DFT results

orthorhombic TaYN2O in Pmc2_1, orthorhombic / DFT-PBEsol / hole mass (harmonic mean over directions) 0.890 m_e
ZrTeClI in R3m / rVV10 / hole mass (harmonic mean over directions) 0.829 m_e
ilmenite-type SnCaO3, shear strain of +1.5% between the [0001] and [1-100] directions / DFT-HSE06 (remark: doubtful) / hole mass (harmonic mean over directions) 2.117 m_e
KPbF3 in Pm-3m / PBEsol+D3 / hole mass (harmonic mean over directions) 0.313 m_e / shear modulus (Hill average) 13.04 GPa / Young's modulus (Hill average) 36.07 GPa / elastic constant C11 121.1 GPa / elastic constant C12 16.62 GPa
monoclinic C4H4N8O2 in P2_1/c, monoclinic, ε_[001] = +1.2%, uniaxial / DFT-r2SCAN / hole mass (harmonic mean over directions) 3.868 m_e
monoclinic Zn2CaCs2S4 in C2/m, monoclinic, ε_[010] = +2%, uniaxial / DFT-PBEsol / hole mass (harmonic mean over directions) 0.829 m_e / energy relative to the unstrained cell 1.852 meV/atom / uniaxial stress, positive in tension 1.144 GPa
monoclinic C6H6N2O4S in Cc, monoclinic, external pressure of 4.5 GPa / GLLB-SC (remark: doubtful) / hole mass (harmonic mean over directions) 2.307 m_e
monoclinic HfGeN2O in Cc, monoclinic, (001) biaxial strain, ε_∥ = -1.5%, ε_⊥ = 0 / DFT-r2SCAN / hole mass (harmonic mean over directions) 2.684 m_e / energy relative to the unstrained cell 5.337 meV/atom / mean in-plane stress, positive in tension -2.942 GPa
orthorhombic ordered SrSe0.25Te0.75 in Cmmm, orthorhombic, ε_[100] = -1.2%, uniaxial / BLYP+D3 / hole mass (harmonic mean over directions) 0.373 m_e
SnGeSi4N8 in Pm, +0.5% uniaxial strain along [100] / DFT-PBEsol (remark: doubtful) / hole mass (harmonic mean over directions) 1.426 m_e
SrMoTeO6 in P312, on the lattice of SrMnTeO6 / DFT-PBEsol (remark: doubtful) / hole mass (harmonic mean over directions) 2.669 m_e
monoclinic Sn3O4 in P2_1/c, monoclinic, ε_[001] = +0.75%, uniaxial / AK13 / hole mass (harmonic mean over directions) 2.487 m_e
monoclinic CdLiI3 in C2/m, monoclinic / vdW-DF3-opt1 / hole mass (harmonic mean over directions) 0.775 m_e
orthorhombic ordered PbS0.25Se0.25Te0.5 in Imma, orthorhombic, Imma ordering, 62% unlike pairs / DFT-r2SCAN / hole mass (harmonic mean over directions) 0.110 m_e / energy relative to the Cmmm order -10.62 meV/atom
RbCdBiBr6 in P312 / TM (remark: doubtful) / hole mass (harmonic mean over directions) 7.122 m_e
triclinic C7H5Br2NO2 in P-1, triclinic, external pressure of 1 GPa / r2SCAN+D3(BJ)-ATM / hole mass (harmonic mean over directions) 2.488 m_e
KInP2S7 in C2, at 0.5 GPa / DFT-PBEsol / hole mass (harmonic mean over directions) 1.046 m_e
tetragonal PbBeN2 in I-42d, tetragonal / GLLB-SC / hole mass (harmonic mean over directions) 0.266 m_e
Al5As4Sb in I-4, +2.25% uniaxial strain along [001], other dimensions held / DFT-PBEsol / hole mass (harmonic mean over directions) 0.214 m_e / energy relative to the unstrained cell 3.712 meV/atom / uniaxial stress, positive in tension 2.238 GPa
CaGeSe2O8 in R-3m / DFT-PBEsol / hole mass (harmonic mean over directions) 1.399 m_e
triclinic C18H14O2Se2 in P-1, triclinic / r2SCAN+D3(BJ) (remark: doubtful) / hole mass (harmonic mean over directions) 1.434 m_e
CIN in Pmmn / rev-vdW-DF2 / hole mass (harmonic mean over directions) 1.104 m_e
tetragonal PtSnS4 in P-4m2, tetragonal / DFT-r2SCAN / hole mass (harmonic mean over directions) 0.983 m_e
InGaAl8As4P6 in Pm, +0.75% biaxial strain in the (001) plane / DFT-r2SCAN / hole mass (harmonic mean over directions) 0.301 m_e / energy relative to the unstrained cell 1.411 meV/atom / mean in-plane stress, positive in tension 1.365 GPa
tetragonal ZnCdGeSe4 in I-4, tetragonal, -1.5% (001) biaxial strain / DFT-PBEsol (remark: doubtful) / hole mass (harmonic mean over directions) 0.237 m_e
rhombohedral Zn6MgS6Se in R3m, rhombohedral, external pressure of 1 GPa / DFT-r2SCAN / hole mass (harmonic mean over directions) 0.469 m_e
orthorhombic ordered Ga0.4Al0.6As0.8Sb0.2 in Imm2, orthorhombic / DFT-PBEsol / hole mass (harmonic mean over directions) 0.159 m_e / shear modulus (Hill average) 37.73 GPa / Young's modulus (Hill average) 95.21 GPa / Poisson's ratio (Hill average) 0.262 / Vickers hardness (empirical estimate) 5.697 GPa
rhombohedral ScNaTe2 in R-3m, rhombohedral / DFT-r2SCAN / hole mass (harmonic mean over directions) 0.307 m_e / shear modulus (Hill average) 22.46 GPa / Young's modulus (Hill average) 55.61 GPa / elastic constant C11 75.45 GPa / elastic constant C12 19.94 GPa
trigonal BScN2 in P-3m1, trigonal / DFT-r2SCAN / hole mass (harmonic mean over directions) 0.619 m_e
monoclinic C4H4FN3O in P2_1/c, monoclinic, external pressure of 2 GPa / rVV10 / hole mass (harmonic mean over directions) 3.006 m_e
cubic NbKO3 / LAK (remark: doubtful) / hole mass (harmonic mean over directions) 1.586 m_e
anosovite-type Ta3N5, ε_[100] = -1.5%, uniaxial / DFT-r2SCAN (remark: doubtful) / hole mass (harmonic mean over directions) 0.540 m_e